{"compound": "Fr2ZnF6", "space_group": "Fm-3m", "method": "r2SCAN shifted to the HSE06 gap", "refractive index at long wavelengths": 1.79, "electronic permittivity": 3.19, "refractive index at 589 nm": 2.84, "onset of direct absorption at 1 per μm [eV]": 2.09, "calculated onset above band gap [eV]": 0.00, "onset of direct absorption at 10 per μm [eV]": 2.13}
{"compound": "PrMn4Al8", "space_group": "I4/mmm", "method": "r2SCAN", "formation energy [eV/atom]": -0.3}
{"compound": "orthorhombic trimanganese silicide", "space_group": "Pmm2, orthorhombic", "method": "r2SCAN", "resistivity times mean free path along worst axis [×10⁻¹⁶ Ω m²]": 24.8}
{"compound": "orthorhombic Ge1 Ni1 O3", "space_group": "Pmma, orthorhombic", "method": "r2SCAN+U", "mean Bader basin volume (Ni) [Å³]": 9.5, "mean Bader basin volume (Ge) [Å³]": 7.5, "mean Bader basin volume (O) [Å³]": 12.8}
{"compound": "monoclinic Ba1 In2 Sr8", "space_group": "C2/m, monoclinic", "method": "r2SCAN", "electrons per atom (filled shells, Ba 5p)": 6.0, "band centre from the Fermi level (filled shells, Ba 5p) [eV]": -14.75, "electrons per atom (filled shells, In 5s)": 1.7, "band centre from the Fermi level (filled shells, In 5s) [eV]": -5.02, "electrons per atom (filled shells, In 5p)": 3.7, "band centre from the Fermi level (filled shells, In 5p) [eV]": -0.89}
{"compound": "C5H2AgN5", "space_group": "Pna21", "method": "r2SCAN+rVV10", "energy above hull [meV/atom]": 279, "cohesive energy [eV/atom]": 5.23, "density [g/cm³]": 2.81}
{"compound": "hexagonal Au1 B2 Nb4 Sn1", "space_group": "P-6m2, hexagonal", "method": "r2SCAN", "formation energy [eV/atom]": -0.4}
{"compound": "monoclinic B1 Mn1 Ni1 O4", "space_group": "Pc, monoclinic", "method": "r2SCAN+U", "elastic constant (C46) [GPa]": 8.1}
{"compound": "cubic O7 Tc2 Y2", "space_group": "Fd-3m, cubic", "method": "HSE06", "calculated least direct gap [eV]": 2.92}
{"compound": "rhombohedral Ca2 Ga3 Ir1", "space_group": "R-3m, rhombohedral", "method": "r2SCAN", "states at the Fermi level per eV per atom of its element (Ca 3d)": 0.27, "states at the Fermi level per eV per atom of its element (Ir 5d)": 0.59, "states at the Fermi level per eV per atom of its element (Ga 4s)": 0.034, "states at the Fermi level per eV per atom of its element (Ga 4p)": 0.32}
{"compound": "orthorhombic In3 La7 N2", "space_group": "Cmmm, orthorhombic", "method": "r2SCAN", "states at the Fermi level [per eV per atom]": 0.71}
{"compound": "tetragonal Co3 Pt12 Rh1", "space_group": "P4/mmm, tetragonal", "method": "r2SCAN", "states at Fermi level with spin-orbit coupling [per eV per atom]": 1.01, "cohesive energy with spin-orbit coupling [eV/atom]": 5.15}